DFT results

Q: What does r2SCAN give for ordered Cs$_{0.5}$Rb$_{0.5}$MnZnAs$_2$ (#21)?
A: The theoretical density is 4.94 g/cm³, the atomisation energy per atom is 2.78 eV atom⁻¹ and the N(E$_F$) is 0.309 per eV per atom.

Q: What does r2SCAN give for NaLiMgSiTe$_4$ (#82)?
A: The shear elastic modulus is 8 GPa and the modulus of elasticity in tension is 23 GPa.

Q: What does HSE06 give for magnesium metaphosphate (MgP$_2$O$_6$) (#15)?
A: The calculated minimum direct energy gap is 7.88 eV.

Q: What does RPBE give for the (0001) surface of Ru5Os3PdPt (R3m) (remark: relaxed again to a volume 9% larger than its try's)?
A: The H adsorption energy (RPBE) is -0.18 eV.

Task: estimate the r2SCAN result for Sc2Ti2N3 (R-3m) (no spin).
Answer: cell volume per atom 12 Å³/atom

Q: What does r²SCAN+D4 give for rhombohedral Sb2Te3 (R-3m) (orbitals: Sb Te)?
A: The calculated offset of the lowest direct gap above the band gap E$_g$ in a free-standing single layer is 0.03 eV, the IP of the freestanding monolayer is 5.09 eV, the vacuum level difference across the freestanding monolayer is 0.00 eV, the calculated band gap increase from bulk to freestanding monolayer is 0.56 eV and the net sheet magnetisation of a free-standing layer is 0 μB per nm².

Q: What does r2SCAN give for Ga$_{12}$BiAs$_{11}$ (#156)?
A: The theoretical density is 5.52 g/cm³, the energy relative to competing phases is 20 meV atom⁻¹ and the atomisation energy per atom is 3.23 eV atom⁻¹.

Q: What does r²SCAN+rVV10 give for ordered In$_{0.5}$GaAl$_{0.5}$O$_3$ (#33)?
A: The theoretical density is 5.91 g/cm³, the energy relative to competing phases is 35 meV atom⁻¹ and the atomisation energy per atom is 5.32 eV atom⁻¹.